Calculated properties

- IL-type (ilmenite) AgTaO3, stress-free, space group P-1: r2SCAN+rVV10 (remark: not checked against measurements; the ilmenite-type cell's phonons weren't tested) shortest unit-cell edge 5.348 angstrom, intermediate unit-cell dimension 5.348 angstrom, length of the longest unit-cell vector 16.216 angstrom, formula-unit volume 66.93 Å³, maximum displacement from an ideal lattice site 0.10 angstrom
- anatase-type TiO2 doped with 1 Ti-site Al and 1 O-site F per 16 formula units, lowest arrangement found, stress-free, space group Pm: r2SCAN+rVV10 (remark: not checked against measurements) shortest unit-cell edge 3.768 angstrom, intermediate unit-cell dimension 3.771 angstrom, length of the longest unit-cell vector 9.502 angstrom, formula-unit volume 33.75 Å³, maximum displacement from an ideal lattice site 0.17 angstrom